Simulation summary

Ca3SnH2 (calcium tin hydride) (space group Cmcm) by r²SCAN => magnetic moment 0.00 μ_B/atom
Bi2Sn3Br6 (bismuth tin bromide) (space group R-3m) by vdW-DF-cx => magnetic moment 0.00 μ_B/atom
LuHfNi2P2 (lutetium hafnium nickel phosphide) (space group P6_3/mmc) by r²SCAN => magnetic moment 0.00 μ_B/atom
Ti3Fe17 (space group I4/mcm) by r²SCAN => magnetic moment 2.20 μ_B/atom
RbH2PO4 (rubidium dihydrogen orthophosphate) (space group P2/m) by r²SCAN => magnetic moment 0.00 μ_B/atom
Ba2H3I (space group P-3m1) by r2SCANh => magnetic moment 0.00 μ_B/atom
Zn2Sc2C5N10 (space group P-1) by GGA-PBE => magnetic moment 0.00 μ_B/atom
LiMnPO5 (space group R32) by r2SCAN+U => magnetic moment 0.00 μ_B/atom
TiFe2P (titanium iron phosphide) (space group Fm-3m) by r²SCAN => magnetic moment 0.00 μ_B/atom
YBC (space group Cmcm) by HSE => magnetic moment 0.00 μ_B/atom
CeOs2Ir2B4 (cerium osmium iridium boride) (space group P-4) by GGA-PBE => magnetic moment 0.03 μ_B/atom
Ti2Fe4SnSb (space group R-3m) by r²SCAN => magnetic moment 0.00 μ_B/atom
Na2MgS2 (sodium magnesium sulfide) (space group P-3m1) by r2SCAN+rVV10 => magnetic moment 0.00 μ_B/atom
SiPN3 (space group C2/m) by r²SCAN => magnetic moment 0.00 μ_B/atom
MgFeGaTe4 (magnesium iron gallium telluride) (space group Pm) by r²SCAN => magnetic moment 0.00 μ_B/atom
Th3ON2Te3 (space group P-4m2) by r2SCAN+rVV10 => magnetic moment 0.00 μ_B/atom
Cs3Cl4 (space group P4/mmm) by GGA-PBE => magnetic moment 0.00 μ_B/atom
Cs2NiAs2 (cesium nickel arsenide) (space group Cmcm) by r2SCANh => magnetic moment 0.00 μ_B/atom
Cs2CoFeO6 (cesium cobalt iron oxide) (space group P2_1/m) by r2SCAN+U (remark: the magnetic order is undecided) => magnetic moment 0.50 μ_B/atom
intermetallic TiFeRu2 (space group Fm-3m) by GGA-PBE => magnetic moment 1.00 μ_B/atom
intermetallic NbMnBe (space group P-62m) by r²SCAN => magnetic moment 0.58 μ_B/atom
CrMoO(PO4) (space group C2/c) by r2SCAN+rVV10 => magnetic moment 0.12 μ_B/atom
CsAlSe2O6 (space group P6_3mc) by GGA-PBE => magnetic moment 0.00 μ_B/atom
Tl2Ag2HfSe4 (thallium silver hafnium selenide) (space group C2/m) by r2SCAN+rVV10 => magnetic moment 0.00 μ_B/atom